First-principles data

At the RPBE on rescaled r2SCAN geometries level, He trapped at a vacancy of Si in RuSi in Pm-3m (He next to 8 Ru and 6 Si, including the vacancy's formation, He taken from He gas, removed Si referred to the pure element) (remark: not checked against measurements) shows an E_sol (no ZPE) of 2.14 eV and an E_sol incl. r2SCAN ZPE of 2.23 eV.

According to DD-PBE0 on r2SCAN geometries, an additional titanium atom in an amorphous Si-rich SiN:H matrix with 13 atomic percent hydrogen (charge +2, Fermi level at mid-gap, mean over cells' lowest sites) (remark: not checked against measurements; the glass is a bond-switching model) has an E_sol vs. isolated Ti atom of -2.89 eV.

According to PBEsol on r2SCAN geometries, a Zn atom occupying a Ta lattice site in hexagonal Ta₅N₆ in P6₃/mcm (the lowest of the inequivalent sites) (remark: not checked against measurements) has a solution energy of Zn relative to bulk Zn and bulk Ta of 1.73 eV.

According to optB86b-vdW on r2SCAN geometries, interstitial Be in hexagonal tungsten carbide (WC) in P-6m2 (remark: not checked against measurements) has an E_sol(Be) vs. bulk Be of 0.76 eV.

At the PBEsol on r2SCAN geometries level, a Mg atom occupying a Ta lattice site in hexagonal tantalum nitride (TaN) in P-62m (the lowest of the inequivalent sites, rich limits set by the pure elements or spontaneous vacancies, ignoring other compounds) (remark: not checked against measurements; may not be converged with the cell's size) shows a dissolution energy of Mg from bulk Mg (Ta-rich) of 0.67 eV and a dissolution energy of Mg from bulk Mg (N-rich) of -2.02 eV.

At the optB86b-vdW on r2SCAN geometries level, an In atom occupying a Ti lattice site in orthorhombic titanium monosilicide (TiSi) in Pnma (rich limits set by the pure elements or spontaneous vacancies, ignoring other compounds) (remark: not checked against measurements) shows a dissolution energy of In from bulk In (Ti-rich) of 4.15 eV and a dissolution energy of In from bulk In (Si-rich) of 2.61 eV.

At the RPBE on r2SCAN geometries level, interstitial Re in hexagonal hafnium diboride (HfB₂) in P6/mmm (remark: not checked against measurements; may not be converged with the cell's size; it pushes an atom of B off its site) shows an E_sol(Re) vs. bulk Re of 11.37 eV.

According to RPBE on rescaled r2SCAN geometries, O bound to the N vacancy in tetragonal Ti₂CN in I4₁/amd (O next to 6 Ti, including the vacancy's formation, O taken from O2 gas, removed N referred to the pure element) (remark: not checked against measurements) has an E_sol (no ZPE) of -1.96 eV and an E_sol incl. r2SCAN ZPE of -1.94 eV.

At the r2SCAN level, amorphous ZrSiO₄ with one added La atom (charge +3, Fermi level at mid-gap, mean over cells' lowest sites) (remark: not checked against measurements; a learned potential made the glass) shows a solution energy with bulk lanthanum as the reference state of -5.88 eV and an E_sol vs. isolated La atom of -9.81 eV.

At the PBEsol on rescaled r2SCAN geometries level, interstitial H in tetragonal tantalum (Ta) in P4₂/mnm (most stable site, H taken from H2 gas) shows an E_sol (no ZPE) of -0.72 eV and an E_sol incl. r2SCAN ZPE of -0.62 eV.

According to PBEsol on rescaled r2SCAN geometries, C bound to the Si vacancy in hexagonal pentatitanium trisilicide (Ti₅Si₃) in P6₃/mcm (C next to 6 Ti, including the vacancy's formation, C taken from diamond, removed Si referred to the pure element) (remark: not checked against measurements) has an E_sol (no ZPE) of 1.94 eV.

At the RPBE on r2SCAN geometries level, Ca on Rh's site in RhAl in Pm-3m (remark: not checked against measurements; may not be converged with the cell's size) shows a solution energy of Ca relative to bulk Ca and bulk Rh of 4.07 eV.

At the r2SCAN level, interstitial Sb in hexagonal tantalum diboride (TaB₂) in P6/mmm (remark: not checked against measurements; the ideal crystal is unstable in this method) shows an E_sol(Sb) vs. bulk Sb of 14.41 eV.

According to r2SCAN, a substitutional Y dopant in hexagonal osmium (Os) in P6₃/mmc (remark: not checked against measurements) has an E_sol(Y) vs. bulk Y of 2.11 eV.

According to r2SCAN, interstitial Cu in CoSi2 in Fm-3m (remark: not checked against measurements; it pushes an atom of Co off its site) has an E_sol(Cu) vs. bulk Cu of 0.54 eV.

At the PBEsol on r2SCAN geometries level, Sn on Ir's site in IrAl in Pm-3m (remark: not checked against measurements; may not be converged with the cell's size) shows a solution energy of Sn relative to bulk Sn and bulk Ir of 4.53 eV.